DFT results

Crystal  Symmetry  Case  Method  Remark  Result
tetragonal europium gold germanide EuAu<sub>2</sub>Ge<sub>2</sub>  #139  (100) slab, 8.8 Å film  DFT-r2SCAN  -  spin polarization ratio near the Fermi energy 55.40 %; largest local spin magnetic moment μ<sub>spin</sub> 6.546 Bohr magnetons
NbV2W9  Immm  -  SOGGA11  -  mean density of states in a window of roughly ±0.4 eV centred on E<sub>F</sub> 0.474 states/eV per atom
Cr3Co5  Cmmm  -  PET-OMat-S (machine-learned potential)  -  B<sub>0</sub> 216 GPa
tetragonal Mn-Zn-Ga compound MnZnGa<sub>2</sub>  #123  Cu dopant on a Zn site (Cu<sub>Zn</sub>), 1 in 8  DFT-PBEsol  -  mean density of states in a window of roughly ±0.4 eV centred on E<sub>F</sub> 0.342 states/eV per atom; net μ<sub>spin</sub> per cell 0.000 Bohr magnetons; largest local spin magnetic moment μ<sub>spin</sub> 2.926 Bohr magnetons
monoclinic Fe-Mo-Co compound FeMoCo<sub>16</sub>  #12  -  BEEF-vdW  doubtful: it includes the strain energy of another functional's geometry  formation enthalpy 0.08 eV atom⁻¹
tetragonal MgFeNi₂C  P4/mmm, #123  -  DFT-PBEsol  -  net spin moment 0.02 Bohr magnetons per atom
monoclinic Ir<sub>2</sub>SSb<sub>2</sub>Te  #4  -  LDA (VWN)  doubtful: it includes the strain energy of another functional's geometry  ΔH<sub>mix</sub> relative to IrSbTe (P213) and IrSbS (P213) 69.91 meV/atom
orthorhombic Mg<sub>2</sub>O<sub>4</sub>Si  #36  W dopant on a Si site (W<sub>Si</sub>), 1 in 10  DFT-PBEsol  doubtful: the run may have ended in a false, metastable or unconverged electronic or spin state  net μ<sub>spin</sub> per cell 2 Bohr magnetons